Calculated properties

## scission of the Si-N bond of Si(NHSiH3)2(OH)-NHSiH3 (a Si3N4 model cluster) by OH⁻ in aqueous solution, associative alternative to the lowest reaction path identified, at 1 M etchant with 3 more explicit waters
DLPNO-CCSD(T)/CBS//B3LYP-D4 plus ωB97M-V/SMD solvation results
remark: this method missed its lab check; ωB97M-V's Si-N barriers are far below those from measured etch rates
Gibbs energy barrier at 25 °C (largest rise from the reactants or any minimum reached first): 65.0 kJ/mol

## Si-H cleavage by OH⁻(aq) in Si(OH)3-H, 3 added explicit waters, c(etchant) = 1 mol/L, along the associative path
DLPNO-CCSD(T)/CBS//B3LYP-D4 plus ωB97M-V/SMD solvation results
remark: this method missed its lab check
Gibbs energy barrier at 25 °C (largest rise from the reactants or any minimum reached first): 56.6 kJ/mol
log10 of the Eyring rate per bond in s⁻¹ (25 °C, 1 mol/L of etchant): 2.9

## aqueous Si-O scission with the HF/H3O⁺ pair as the etchant (Si(OH)2F-OSi(OH)3 cluster for SiO2), associative reaction path, 1 M etchant as a preformed complex, 3 added explicit waters
PBE0-D3(BJ)/SMD//B3LYP-D4 results
remark: this method missed its lab check
Gibbs energy barrier at 25 °C (largest rise from the reactants or any minimum reached first): 39.6 kJ/mol
log10 of the Eyring rate per bond in s⁻¹ (25 °C, 1 mol/L of preassociated etchant): 5.8

## the aqueous cleavage of the Si-H bond of Si(SiH3)3-H (a cluster model of silicon) by water, 3 further explicit waters, in pure water, associative path
LC-ωPBE-D3(BJ)/SMD//B3LYP-D4 results
remark: this method missed its lab check
Gibbs energy barrier at 25 °C (largest rise from the reactants or any minimum reached first): 146.7 kJ/mol
log10 of the Eyring rate per bond in s⁻¹ (25 °C, in pure water): -12.9

## the aqueous cleavage of the Sn-O bond of Sn(OH)3-OSn(OH)3 (a cluster model of SnO2) by H3PO4, 3 further explicit waters, etchant at 1 mol/L, an alternative to the lowest path found, a path on which the metal first binds the new group
ωB97M-V/C-PCM//B3LYP-D4 results
remark: this method missed its lab check; the metal has fewer neighbors than in many solids, so may react far more easily than its film; the metal may hold too few waters; ωB97M-V's barriers on metals are below measured ones; forms with a further bridge, which can be much lower, were left out
Gibbs energy barrier at 25 °C (largest rise from the reactants or any minimum reached first): 62.5 kJ/mol

## the aqueous cleavage of the Si-N bond of Si(NHSiH3)3-NH2 (a cluster model of silicon nitride) by water (helped by H3PO4), 3 further explicit waters, etchant at 1 mol/L, an alternative to the lowest path found, associative path
r²SCAN-D4/SMD//B3LYP-D4 results
remark: this method missed its lab check; ωB97M-V's Si-N barriers are far below those from measured etch rates
Gibbs energy barrier at 25 °C (largest rise from the reactants or any minimum reached first): 58.2 kJ/mol

## oxidative attack of H2O2 on the Si–Ge bond of the SiH2(GeH3)–GeH3 cluster model of SiGe in water, 3 additional explicit water molecules, 1 M etchant, stepwise oxidation
ωB97M-V/C-PCM//B3LYP-D4 results
remark: this method missed its lab check; ωB97M-V's barriers for Ge and SiGe are far above those from measured etch rates
Gibbs energy barrier at 25 °C (largest rise from the reactants or any minimum reached first): 137.3 kJ/mol
log10 of the Eyring rate per bond in s⁻¹ (25 °C, 1 mol/L of etchant): -11.3

## the aqueous cleavage of the Si-N bond of SiH(OH)2-NHSiH3 (a cluster model of silicon nitride) by acid hydrolysis with H3O⁺, 3 further explicit waters, etchant at 1 mol/L, associative path
ωB97M-V/SMD//B3LYP-D4 results
remark: this method missed its lab check; the vibrations don't confirm a saddle; ωB97M-V's Si-N barriers are far below those from measured etch rates
Gibbs energy barrier at 25 °C (largest rise from the reactants or any minimum reached first): 38.1 kJ/mol
log10 of the Eyring rate per bond in s⁻¹ (25 °C, 1 mol/L of etchant): 6.1
log10 of the second-order Eyring rate constant per bond in L mol⁻¹ s⁻¹ (25 °C, dilute limit): 6.1

## Si–Si bond oxidation by HO2⁻ in water at a SiF2-Si edge site of the H-capped Si10 cage cluster modeling Si(100), extra explicit H2O: 3, etchant: 1 mol/L, path: alternative to lowest found, mechanism: multistep oxidation
PBE0-D3(BJ)/SMD//B3LYP-D4 results
remark: this method missed its lab check; rough, as a constrained structure stands in for a saddle
Gibbs energy barrier at 25 °C (largest rise from the reactants or any minimum reached first): 43.4 kJ/mol

## the aqueous cleavage of the Si-C bond of SiF-CH2 at a corner of the cage Si4(CH2)6, whose other corners bear H (a cluster model of SiC) by acid hydrolysis with H3O⁺, 3 further explicit waters, etchant at 1 mol/L, direct path with no adduct
LC-ωPBE-D3(BJ)/SMD//B3LYP-D4 results
remark: this method missed its lab check; probably too high, as the hydronium must stay beside the bond
Gibbs energy barrier at 25 °C (largest rise from the reactants or any minimum reached first): 188.7 kJ/mol
log10 of the Eyring rate per bond in s⁻¹ (25 °C, 1 mol/L of etchant): -20.3

## aqueous cleavage of the Si-N bond of Si(SiH3)(NH2)2-NHSiH3 (a cluster model of silicon-rich nitride) by acid hydrolysis with H3O⁺, associative alternative to the lowest reaction path identified, at 1 M etchant with 3 more explicit waters
ωB97M-V/SMD//B3LYP-D4 results
remark: this method missed its lab check; ωB97M-V's Si-N barriers are far below those from measured etch rates
Gibbs energy barrier at 25 °C (largest rise from the reactants or any minimum reached first): 77.3 kJ/mol

## Ge–Si bond oxidation in Ge(SiH3)(OH)2-SiH3 (SiGe model cluster) by aqueous HO2⁻, 3 additional explicit water molecules, 1 M etchant, stepwise oxidation
LC-ωPBE-D3(BJ)/SMD//B3LYP-D4 results
remark: this method missed its lab check; another path, with a much lower barrier, may be taken instead; ωB97M-V's barriers for Ge and SiGe are far above those from measured etch rates
Gibbs energy barrier at 25 °C (largest rise from the reactants or any minimum reached first): 63.2 kJ/mol
log10 of the Eyring rate per bond in s⁻¹ (25 °C, 1 mol/L of etchant): 1.7

## aqueous cleavage of the Si-O bond of Si(OH)2-O in the ring Si(OH)2O(SiH2O)3 (a cluster model of SiO2) by HF with H3O⁺, associative reaction path, 1 M etchant as a preformed complex, 3 added explicit waters
LC-ωPBE-D3(BJ)/SMD//B3LYP-D4 results
remark: this method missed its lab check
Gibbs energy barrier at 25 °C (largest rise from the reactants or any minimum reached first): 64.7 kJ/mol
log10 of the Eyring rate per bond in s⁻¹ (25 °C, 1 mol/L of preassociated etchant): 1.5

## aqueous cleavage of the Si-O bond of SiF2-O in the ring SiF2O(SiH2O) (a cluster model of strained SiO2) by water, +3 explicit H2O, pure H2O, associative
ωB97M-V/SMD//B3LYP-D4 results
remark: this method missed its lab check; rough, as its top isn't a saddle
Gibbs energy barrier at 25 °C (largest rise from the reactants or any minimum reached first): 25.7 kJ/mol
log10 of the Eyring rate per bond in s⁻¹ (25 °C, in pure water): 8.3

## the aqueous cleavage of the Si-Si bond of SiH(OH)-SiH2 in the ring SiH(OH)(SiH2)3 (a cluster model of amorphous silicon) by water, 3 further explicit waters, in pure water, direct path with no adduct
r²SCAN-D4/SMD//B3LYP-D4 results
remark: this method missed its lab check
Gibbs energy barrier at 25 °C (largest rise from the reactants or any minimum reached first): 61.7 kJ/mol
log10 of the Eyring rate per bond in s⁻¹ (25 °C, in pure water): 2.0

## cleavage of the Si–Br bond by water, assisted by NH3, in the Si(SiH3)3–Br cluster model of halogen-etched silicon in aqueous solution, associative alternative to the lowest reaction path identified, at 1 M etchant with 3 more explicit waters
PBE0-D3(BJ)/SMD//B3LYP-D4 results
remark: this method missed its lab check; rough, as a constrained structure stands in for a saddle
Gibbs energy barrier at 25 °C (largest rise from the reactants or any minimum reached first): 33.0 kJ/mol